DFT results

V2Hf2C3N (R-3m) | vdW-DF2 | average volume per atom 11.2 A^3/atom
WMo3 (P2/m), +1.5% uniaxial strain along [001] | EAM (force field) | average volume per atom 15.8 A^3/atom
Sc-Co-Ni-Ga compound Sc4CoNi3Ga8 (Cm) | DFT-PBEsol | average volume per atom 15.0 A^3/atom
MgZn3Hg2Te6 (magnesium zinc mercury telluride) (C2), (001) biaxial strain, ε = +1.6% | DFT (r2SCAN) | average volume per atom 31.9 A^3/atom
Al4GaN2As3 (I-4m2), at p = 12 GPa | HISS | average volume per atom 15.1 A^3/atom
cadmium silicon diphosphide (I-42d), ε_[110] = -0.8%, uniaxial | DFT (r2SCAN) | average volume per atom 21.2 A^3/atom
AuAlSnSe4 (C2), I-4 order | SevenNet-0 (machine-learned potential) | average volume per atom 26.9 A^3/atom
Ga2InNAsP (Cm) | MACE-MPA-0 (machine-learned potential) | average volume per atom 19.9 A^3/atom
Nb-Fe-Ir-Ni compound NbFeIrNi (Pmmm), (001) biaxial strain, ε = -4.5% | PET-OMat-S (machine-learned potential) | average volume per atom 12.9 A^3/atom
TaIr3Ga2 (P4/mmm), at 5 GPa | DFT (LDA) | average volume per atom 13.8 A^3/atom
Au2PbSb (P4/mmm) | SevenNet-l3i5 (machine-learned potential) | average volume per atom 25.5 A^3/atom
Mg-Ir-Rh-Al compound MgIrRhAl (F-43m), (001) biaxial strain, ε = +3% | DFT-PBEsol | average volume per atom 14.3 A^3/atom
Ga4Si2TeSe (I-4), at p = 1 GPa | DFT (r2SCAN) | average volume per atom 24.0 A^3/atom
Nb-Au compound NbAu5 (Cmmm), (001) biaxial strain, ε = +1% | r²SCAN+SOC | average volume per atom 17.6 A^3/atom
Co3AgAl4 (Im-3m) | MACE-MPA-0 (machine-learned potential) | average volume per atom 12.8 A^3/atom
Mg-Pd-Al-Ga compound MgPd5AlGa (I4mm) | DFT (r2SCAN) | average volume per atom 14.8 A^3/atom